Simulation summary

ωB97X-D3(BJ) run on gaseous PGMEA, name: 1-methoxy-2-propyl acetate finished: zero-point energy = 4.913 eV